| crystal | symmetry | case | method | remark | result |
|---|---|---|---|---|---|
| NbWAl10 | R-3, #148 | -1% uniaxial strain along [0001] | rSCAN | - | DOS within ~0.4 eV of E_F 0.190 states/eV per atom |
| VWO4 | Pmn2_1, #31 | on the lattice of NbWO4 | DFT (PBE) | - | DOS within ~0.4 eV of E_F 0.407 states/eV per atom; spin polarization around the Fermi energy 42.85 % |
| PbNbO3 | I4/m, #87 | - | DFT (PBE) | - | DOS within ~0.4 eV of E_F 0.283 states/eV per atom |
| Mo3ReS8 | P-6m2 | +3% biaxial strain in the (0001) plane | DFT (PBE) | doubtful | DOS within ~0.4 eV of E_F 0.253 states/eV per atom; spin polarization around the Fermi energy 19.56 % |
| NbWMo2Se8 | Pmm2 | - | optB88-vdW | doubtful | DOS within ~0.4 eV of E_F 0.263 states/eV per atom |
| TiAl | Pmmm | Pmmm order | DFT (LDA) | - | DOS within ~0.4 eV of E_F 1.023 states/eV per atom |
| Co3Ni2Si10 | C2/m, #12 | -3% uniaxial strain along [100], other dimensions held | DFT (r2SCAN) | - | DOS within ~0.4 eV of E_F 0.197 states/eV per atom; strain energy per atom 12.78 meV atom⁻¹; uniaxial normal stress (compression negative) -11.27 GPa |
| Co2Pd3Si10 | I4/mmm, #139 | +1.6% biaxial strain in the (001) plane | vdW-DF | - | DOS within ~0.4 eV of E_F 0.337 states/eV per atom; average in-plane normal stress (+ tensile, − compressive) 1.159 GPa |
| MoCrO4 | Cmmm | - | DFT (PBE) | doubtful: the cell's symmetry or starting geometry may have kept it from a lower structure | DOS within ~0.4 eV of E_F 0.290 states/eV per atom; maximum spin magnetic moment on a single atom 2.155 Bohr magnetons |
| GeBiIn3Te7 | P3m1 | - | r2SCAN+rVV10 | - | DOS within ~0.4 eV of E_F 0.226 states/eV per atom |
| disilicon carbide | P3m1, #156 | at 2 GPa | DFT (r2SCAN) | - | DOS within ~0.4 eV of E_F 0.140 states/eV per atom |
| LaFe3Si2 | P6/mmm, #191 | spins ferromagnetic | DFT (PBE) | - | DOS within ~0.4 eV of E_F 1.019 states/eV per atom; spin polarization around the Fermi energy -55.96 %; maximum spin magnetic moment on a single atom 1.356 Bohr magnetons |